Compound  Space group  Case  Method  Result
beta-gallium oxide  C2/m, No. 12  Sr-for-Ga substitution (Sr$_{Ga}$)  the study of a defect (r2SCAN, against HSE06's band edges, with one trapped carrier's self-interaction removed)  defect formation energy at mid-gap under the most favorable growth conditions 3.38 eV
MgHg2Cd2Se5  I-4m2  interstitial Li  the study of a defect (r2SCAN+rVV10, against HSE06's band edges)  defect formation energy at mid-gap under the most favorable growth conditions -0.04 eV; interstitial E$_{f}$ at E$_{F}$ = E$_{g}$/2 (elemental chemical potential) -1.92 eV
Ga$_{2}$Ag$_{2}$SeS$_{3}$  C2, No. 5  Co-for-Ga substitution (Co$_{Ga}$)  the study of a defect (r2SCAN, against HSE06's band edges)  defect formation energy at mid-gap under the most favorable growth conditions 0.44 eV; formation energy of the defect on its preferred site (Fermi level at midgap, most favourable chemical potentials) 0.44 eV
AlCdCuS$_{3}$  Cm, No. 8  Fe-for-Al substitution (Fe$_{Al}$)  the study of a defect (r2SCAN, against HSE06's band edges)  defect formation energy at mid-gap under the most favorable growth conditions 0.14 eV
Nb$_{3}$Sc$_{11}$O$_{24}$  P1, No. 1  Ge-for-Sc substitution (Ge$_{Sc}$)  the study of a defect (r2SCAN, against HSE06's band edges)  defect formation energy at mid-gap under the most favorable growth conditions 0.11 eV
Mg2ZnS3  Cc  N on S's site  the study of a defect (r2SCAN, against HSE06's band edges)  defect formation energy at mid-gap under the most favorable growth conditions 1.77 eV
Al$_{2}$MgGeN$_{4}$  I$\bar{4}$2m, No. 121  K interstitial defect (K$_{i}$)  the study of a defect (r2SCAN, against HSE06's band edges, with one trapped carrier's self-interaction removed)  defect formation energy at mid-gap under the most favorable growth conditions 8.22 eV
CuSCN  P63mc  Te on S's site  the study of a defect (r2SCAN, against HSE06's band edges)  defect formation energy at mid-gap under the most favorable growth conditions 0.71 eV
CsK2Au3Sb2  R-3m  interstitial K  the study of a defect (r2SCAN+rVV10, against HSE06's band edges)  defect formation energy at mid-gap under the most favorable growth conditions 0.97 eV; interstitial E$_{f}$ at E$_{F}$ = E$_{g}$/2 (elemental chemical potential) 0.38 eV
HgAg$_{2}$SiTe$_{4}$  I$\bar{4}$2m, No. 121  H interstitial defect (H$_{i}$)  the study of a defect (r2SCAN, against HSE06's band edges)  defect formation energy at mid-gap under the most favorable growth conditions 1.40 eV
Sb$_{4}$Se$_{3}$S$_{3}$  Pmc2$_{1}$, No. 26  Sn-for-Sb substitution (Sn$_{Sb}$)  the study of a defect (r2SCAN+rVV10, against HSE06's band edges)  defect formation energy at mid-gap under the most favorable growth conditions 0.42 eV
TaSnO$_{3}$  C2, No. 5  Ag interstitial defect (Ag$_{i}$)  the study of a defect (r2SCAN, against HSE06's band edges)  defect formation energy at mid-gap under the most favorable growth conditions -0.84 eV; interstitial E$_{f}$ at E$_{F}$ = E$_{g}$/2 (elemental chemical potential) -0.84 eV
Ga$_{5}$Bi$_{3}$O$_{12}$  Ia$\bar{3}$d, No. 230  Ag interstitial defect (Ag$_{i}$)  the study of a defect (r2SCAN, against HSE06's band edges)  defect formation energy at mid-gap under the most favorable growth conditions 4.35 eV; interstitial E$_{f}$ at E$_{F}$ = E$_{g}$/2 (elemental chemical potential) 4.35 eV
c-zirconium(IV) nitride  -  Mn interstitial defect (Mn$_{i}$)  the study of a defect (r2SCAN, against HSE06's band edges)  defect formation energy at mid-gap under the most favorable growth conditions 6.69 eV
Ge2As2Se5  P-3m1  Hg on As's site  the study of a defect (r2SCAN+rVV10, against HSE06's band edges)  defect formation energy at mid-gap under the most favorable growth conditions -0.71 eV; formation energy of the defect on its preferred site (Fermi level at midgap, most favourable chemical potentials) -0.71 eV
BeZnGe$_{2}$N$_{4}$  I$\bar{4}$, No. 82  Cu-for-Ge substitution (Cu$_{Ge}$)  the study of a defect (r2SCAN, against HSE06's band edges)  defect formation energy at mid-gap under the most favorable growth conditions 4.42 eV; formation energy of the defect on its preferred site (Fermi level at midgap, most favourable chemical potentials) 4.42 eV
Lu$_{3}$Ga$_{5}$O$_{12}$ garnet  -  Ga interstitial (Ga$_{i}$)  the study of a defect (r2SCAN, against HSE06's band edges, with one trapped carrier's self-interaction removed)  defect formation energy at mid-gap under the most favorable growth conditions 2.10 eV; interstitial E$_{f}$ at E$_{F}$ = E$_{g}$/2 (elemental chemical potential) 2.10 eV
MgCaSrP$_{2}$  Cmc2$_{1}$, No. 36  H interstitial defect (H$_{i}$)  the study of a defect (r2SCAN+rVV10, against HSE06's band edges)  defect formation energy at mid-gap under the most favorable growth conditions 1.15 eV
Ge$_{2}$SeS  Pmc2$_{1}$, No. 26  Si-for-S substitution (Si$_{S}$)  the study of a defect (r2SCAN+rVV10, against HSE06's band edges)  defect formation energy at mid-gap under the most favorable growth conditions 2.82 eV
Sb$_{8}$Se$_{9}$S$_{3}$  P$\bar{1}$, No. 2  Sn-for-Sb substitution (Sn$_{Sb}$)  the study of a defect (r2SCAN+rVV10, against HSE06's band edges)  defect formation energy at mid-gap under the most favorable growth conditions 0.38 eV
diamond cubic silicon  Fd$\bar{3}$m, No. 227  substitutional B (B$_{Si}$)  the study of a defect (r2SCAN, against HSE06's band edges)  defect formation energy at mid-gap under the most favorable growth conditions 0.80 eV
ZnInAsSe  R3m  interstitial Cl  the study of a defect (r2SCAN+rVV10, against HSE06's band edges, with one trapped carrier's self-interaction removed)  defect formation energy at mid-gap under the most favorable growth conditions 2.22 eV; interstitial E$_{f}$ at E$_{F}$ = E$_{g}$/2 (elemental chemical potential) 0.51 eV
β-indium monoselenide  P6$_{3}$/mmc, No. 194  Ni interstitial defect (Ni$_{i}$)  the study of a defect (r2SCAN+rVV10, against HSE06's band edges)  defect formation energy at mid-gap under the most favorable growth conditions 1.14 eV; interstitial E$_{f}$ at E$_{F}$ = E$_{g}$/2 (elemental chemical potential) 1.14 eV
Cu2HgSiTe3S  Cm  interstitial Ag  the study of a defect (r2SCAN+rVV10, against HSE06's band edges)  defect formation energy at mid-gap under the most favorable growth conditions 0.91 eV; interstitial E$_{f}$ at E$_{F}$ = E$_{g}$/2 (elemental chemical potential) 0.86 eV
GeAsSe  Pnna, No. 52  S interstitial defect (S$_{i}$)  the study of a defect (r2SCAN+rVV10, against HSE06's band edges)  defect formation energy at mid-gap under the most favorable growth conditions 1.67 eV; interstitial E$_{f}$ at E$_{F}$ = E$_{g}$/2 (elemental chemical potential) 1.23 eV
Al$_{4}$C$_{2}$SeS  I$\bar{4}$, No. 82  B-for-C substitution (B$_{C}$)  the study of a defect (r2SCAN, against HSE06's band edges)  defect formation energy at mid-gap under the most favorable growth conditions 1.86 eV
M'-lutetium tantalate  -  Na-for-Lu substitution (Na$_{Lu}$)  the study of a defect (r2SCAN, against HSE06's band edges)  defect formation energy at mid-gap under the most favorable growth conditions 0.64 eV
CuAu-ordered GaInSb$_{2}$  P$\bar{4}$m2, No. 115  vanadium-for-In substitution  the study of a defect (r2SCAN+rVV10, against HSE06's band edges)  defect formation energy at mid-gap under the most favorable growth conditions 1.27 eV
Al$_{2}$GaP$_{3}$  Cc, No. 9  Zn-for-Al substitution (Zn$_{Al}$)  the study of a defect (r2SCAN, against HSE06's band edges)  defect formation energy at mid-gap under the most favorable growth conditions 0.21 eV; formation energy of the defect on its preferred site (Fermi level at midgap, most favourable chemical potentials) 0.21 eV
In$_{2}$Ag$_{2}$Se$_{3}$S  C2, No. 5  Mg interstitial defect (Mg$_{i}$)  the study of a defect (r2SCAN+rVV10, against HSE06's band edges)  defect formation energy at mid-gap under the most favorable growth conditions 1.91 eV; interstitial E$_{f}$ at E$_{F}$ = E$_{g}$/2 (elemental chemical potential) -0.99 eV
Sn$_{3}$In$_{4}$O$_{12}$  P$\bar{1}$, No. 2  Mg-for-In substitution (Mg$_{In}$)  the study of a defect (r2SCAN, against HSE06's band edges)  defect formation energy at mid-gap under the most favorable growth conditions 1.42 eV
tetragonal SrHfO3  I4/mcm  interstitial Co  the study of a defect (r2SCAN, against HSE06's band edges)  defect formation energy at mid-gap under the most favorable growth conditions 3.02 eV; Co_i formation energy (E$_{F}$ at midgap, elemental Co reference) 3.02 eV